Simulation summary

According to r2SCAN, VCoPdPt (I-4m2) has an unscreened free-carrier plasma energy ħω_p of 3.92 eV, a lowest plasmon energy of 22.10 eV, a localized surface plasmon resonance quality factor −ε1/ε2 at 633 nm of 0.14, a solar-weighted absorptance of an optically thick sample of 36 %, a T_vis of a 10 nm film of 14 % and a width of the photon-energy range with hyperbolic dispersion of 0.00 eV.

According to r2SCAN, Ag7Zn2Ga3 (P2/m) has an abs. cross section per particle volume (small sphere in water, 400–700 nm) of 12 μm²/μm³ and an abs. cross section per particle volume (small sphere in water, 700–1350 nm) of 2.0 μm²/μm³.